Calculated properties

ωB97M-V//ωB97X-D3(BJ) gives the gas-phase dissociation IrMe3 → IrMe2 + CH3 (remark: not checked against measurements) a bond cleavage energy at 0 K of 2.60 eV.
CCSD(T)//ωB97X-D3(BJ) gives the gas-phase dissociation MoMeCl2 → MoCl2 + CH3 (remark: not checked against measurements) a bond cleavage energy at 0 K of 2.46 eV.
B2GP-PLYP-D3(BJ)//ωB97X-D3(BJ) predicts that Al–NH2 bond cleavage in gas-phase Al(NH2) (remark: not checked against measurements) has a bond cleavage energy at 0 K of 4.33 eV.
PBE0-D3(BJ)//ωB97X-D3(BJ) gives the gas-phase dissociation GeCl3(OiPr) → GeCl2(OiPr) + Cl (remark: not checked against measurements) a bond cleavage energy at 0 K of 3.80 eV.